DFT results

crystal  case  theory  remark  log_10 k(300 °C) for barrier crossing by the adsorbed reactant (k in s⁻¹)  log_10 k(400 °C) for barrier crossing by the adsorbed reactant (k in s⁻¹)
non-crystalline SiO2 bearing 4.1 surface OH groups per nm²  reaction O-SiH2Me* + H2O → O-SiHMe(OH)* + H2 (co-reactant's ligand exchange; following O-H* + SiH3Me → O-SiH2Me* + H2; the grafted Si is bonded to one O of the surface), periodic cell with a 1.45 nm² cross section  transition-state theory on rev-vdW-DF2//r2SCAN+rVV10  r2SCAN+rVV10 missed its lab check on barriers; one patch of a glass that a learned potential made  1.0  2.4